First-principles data

clean Ru(0001), reaction Ru(tmm)(CO)3 → Ru(tmm)(CO)2* + CO* (Ru(tmm)(CO)3 = tricarbonyl(trimethylenemethane)ruthenium) at a full inhibitor layer of (tert-butyl)(dimethylamino)dimethylsilane (bound by SiMe2(tBu)(NMe2) → SiC8H20N* + ½ H2; 1.9 per nm²), 1.57 nm² periodic slab model
functional: r²SCAN+rVV10
remark: the inhibitors move aside, over an unknown barrier
transition-state Bader charge of the reacting C atom: 0.70 e

clean Cu(111), reaction Ta(NtBu)(NMe2)3 → C10H26N4Ta* + H* (by C-H scission; Ta(NtBu)(NMe2)3 = (tert-butylimido)tris(dimethylamido)tantalum), 1.48 nm² periodic slab model
functional: r²SCAN+rVV10
transition-state Bader charge of the reacting C atom: 0.56 e
transition-state Bader charge of the reacting H atom: -0.20 e

clean W(110), reaction C8H20NSi* + H2 → SiMe2(nBu)(NMe2) + H* at a full inhibitor layer of butyl(dimethylamino)dimethylsilane (bound by SiMe2(nBu)(NMe2) → SiC8H20N* + ½ H2; 2.0 per nm²), 1.48 nm² periodic slab model
functional: r²SCAN+rVV10
transition-state Bader charge of the reacting C atom: -1.00 e
transition-state Bader charge of the reacting N atom: -1.45 e